Computed values

compound  symmetry  theory  result  lab value
ThMgCu  P-62m  r2SCAN  density 8.01 g/cm^3; E$_{compound}$ − E$_{competing}$ phases -4 meV per atom; cohesive energy (E$_{coh}$) 3.95 eV/atom; density of states at the Fermi level 0.86 per eV per atom  -
GdAg24Rh7F48  P-1  r2SCAN  density 6.50 g/cm^3; E$_{compound}$ − E$_{competing}$ phases 9 meV per atom; cohesive energy (E$_{coh}$) 3.49 eV/atom  -
BiAl3Te6  P-31m, #162  r²SCAN+rVV10  density 5.28 g/cm^3; E$_{compound}$ − E$_{competing}$ phases 53 meV per atom; cohesive energy (E$_{coh}$) 3.29 eV/atom  -
CsSeS$_3$  P1  r²SCAN+rVV10  density 3.22 g/cm^3; cohesive energy (E$_{coh}$) 3.04 eV/atom  -
CsY$_{21}$B$_{28}$Cl$_{14}$  P-3  r²SCAN+rVV10  density 3.94 g/cm^3; E$_{compound}$ − E$_{competing}$ phases 52 meV per atom; cohesive energy (E$_{coh}$) 5.71 eV/atom; density of states at the Fermi level 0.33 per eV per atom  -
SrBe$_2$WN$_4$  P31c  r2SCAN  density 5.40 g/cm^3; cohesive energy (E$_{coh}$) 5.61 eV/atom  -
TiGeSi  Fdd2  r2SCAN  density 5.52 g/cm^3; E$_{compound}$ − E$_{competing}$ phases 97 meV per atom; cohesive energy (E$_{coh}$) 4.84 eV/atom; density of states at the Fermi level 0.36 per eV per atom  -
Ag$_2$CdSiS$_4$  Pc  r2SCAN  density 4.51 g/cm^3; E$_{compound}$ − E$_{competing}$ phases -16 meV per atom; cohesive energy (E$_{coh}$) 3.49 eV/atom  -
WSeS  Cm  r2SCAN  density 7.95 g/cm^3; E$_{compound}$ − E$_{competing}$ phases 0 meV per atom; cohesive energy (E$_{coh}$) 5.24 eV/atom  -
C14 WBe2  P63/mmc  PBEsol  density 10.87 g/cm^3; E$_{compound}$ − E$_{competing}$ phases -91 meV per atom; density of states at the Fermi level 0.33 per eV per atom  density 10.744 g/cm³ (X-ray density)
SrPd  Fm-3m  r²SCAN+rVV10  density 5.63 g/cm^3; E$_{compound}$ − E$_{competing}$ phases 203 meV per atom; cohesive energy (E$_{coh}$) 3.57 eV/atom; density of states at the Fermi level 0.04 per eV per atom  -
Ba$_2$O  P-3m1  r²SCAN+rVV10  density 5.02 g/cm^3; E$_{compound}$ − E$_{competing}$ phases 144 meV per atom; cohesive energy (E$_{coh}$) 4.18 eV/atom; density of states at the Fermi level 0.88 per eV per atom  -
Hf10Pt3B17  Cmcm  r2SCAN  density 12.89 g/cm^3; E$_{compound}$ − E$_{competing}$ phases 24 meV per atom; cohesive energy (E$_{coh}$) 7.26 eV/atom; density of states at the Fermi level 0.17 per eV per atom  -
Cu$_3$Sn  P-3m1  r²SCAN+rVV10  density 7.90 g/cm^3; cohesive energy (E$_{coh}$) 3.86 eV/atom; density of states at the Fermi level 0.376 per eV per atom  Cu3Sn (phase not stated): density 8.9 g/cm³ (298 K)
KZr$_2$NiIr$_3$PdAl$_2$SbAs  R3m  r2SCAN  density 8.89 g/cm^3; cohesive energy (E$_{coh}$) 5.42 eV/atom; density of states at the Fermi level 0.327 per eV per atom  -
Rh$_2$TlAs$_2$  Amm2  r2SCAN  density 8.19 g/cm^3; E$_{compound}$ − E$_{competing}$ phases 41 meV per atom; cohesive energy (E$_{coh}$) 4.14 eV/atom; density of states at the Fermi level 0.27 per eV per atom  -
orthorhombic lanthanum gallate  -  r²SCAN+U  density 7.21 g/cm^3; E$_{compound}$ − E$_{competing}$ phases -16 meV per atom  density 7.208 g/cm³ (perovskite, from unit-cell volume)
T12-germanium  -  r²SCAN+rVV10  density 5.19 g/cm^3; E$_{compound}$ − E$_{competing}$ phases 47 meV per atom; cohesive energy (E$_{coh}$) 4.01 eV/atom  Ge (Fd-3m): cohesive energy 3.9 eV per atom (approximate value); Ge (diamond, Fd-3m): density 5.3267 g/cm³ (300 K)
Na$_{18}$PtV$_5$Cl$_{36}$  P2  HSE06  density 2.30 g/cm^3; E$_{compound}$ − E$_{competing}$ phases 26 meV per atom  -
rock-salt magnesium oxide  -  r2SCAN  density 3.60 g/cm^3; cohesive energy (E$_{coh}$) 5.25 eV/atom  density 3.579 g/cm³ (single crystal, 298 K), cohesive energy 1000 kJ/mol, or 5.182 eV per atom (enthalpy of atomization)
Zr3Os2Hg2  I4/mmm  r2SCAN  density 12.87 g/cm^3; E$_{compound}$ − E$_{competing}$ phases 33 meV per atom; cohesive energy (E$_{coh}$) 5.26 eV/atom; density of states at the Fermi level 0.53 per eV per atom  -
ordered Ge$_{0.05}$Si$_{0.95}$C  Pm  r²SCAN+rVV10  density 3.38 g/cm^3; E$_{compound}$ − E$_{competing}$ phases 23 meV per atom  -
Zr$_5$Pd$_6$Sn$_6$Sb$_3$  P222$_1$  PBEsol  density 8.27 g/cm^3; E$_{compound}$ − E$_{competing}$ phases 80 meV per atom; density of states at the Fermi level 0.43 per eV per atom  -
Er$_6$Pd$_2$Si  P-62m  BEEF-vdW  density 9.33 g/cm^3; density of states at the Fermi level 0.84 per eV per atom  -